Calculated properties

With r2SCAN+rVV10 with HSE06 band edges, we obtain for B3 BeTe(100) grown on tetragonal BaCu2O2(001), coincidence cell 2 a valence band offset ΔE_v (positive if lower in BaCu2O2) of 1.00 eV and a conduction band offset ΔE_c (positive if lower in BaCu2O2) of 0.800 eV.

Calculations on TiW7 in P4/mmm with r²SCAN yield a cell volume per atom of 16 Å3/atom.

Calculations on ZnCdSe (Zn fraction 0.375)/Zn0.6875Cd0.1875Mg0.125Se, (001) orientation, at the in-plane lattice constant of InP with HSE06+SOC yield a conduction band offset ΔE_c (positive if lower in Zn0.375Cd0.625Se) of 0.403 eV, a valence band offset ΔE_v (positive if lower in Zn0.6875Cd0.1875Mg0.125Se) of 0.0502 eV, a calculated E_g(Zn0.375Cd0.625Se) of 1.62 eV and a calculated E_g(Zn0.6875Cd0.1875Mg0.125Se) of 2.07 eV.

With r2SCAN+rVV10, we obtain for P4/mbm Mo3B2(110) on P42/nmc HfO2(100), fit 2 (remark: this method failed a lab check: work of separation) an interfacial work of separation of 2.14 J m⁻².

Calculations on Cu on a BAs(110) substrate with r²SCAN yield an interfacial energy of 1.46 J m⁻².

Experimentally, the interface of GaN with HfO2 has a valence band offset of 0.5 eV (GaN's edge is the higher, ALD HfO2, XPS) and a conduction band offset of 1.7 eV (HfO2's edge is the higher, ALD HfO2, XPS). With r2SCAN+rVV10 with HSE06 band edges, we obtain for cubic GaN(110) grown on t-HfO2(100) a valence band offset ΔE_v (positive if lower in HfO2) of 1.53 eV and a conduction band offset ΔE_c (positive if lower in HfO2) of -1.77 eV.

Calculations on orthorhombic LaLuO3(100)/tetragonal Cu2CdSiTe4(110) with r2SCAN+rVV10 yield an interfacial work of separation of 0.791 J m⁻², a smallest cross-interface atomic separation of 1.85 angstrom and a potential step due to the interface dipole of -0.614 eV.

Calculations on half-Heusler YPtSb(100) grown on cubic NaBr(100) with r2SCAN+rVV10 with HSE06 band edges yield a valence band offset ΔE_v (positive if lower in NaBr) of 3.98 eV and a conduction band offset ΔE_c (positive if lower in NaBr) of -0.717 eV.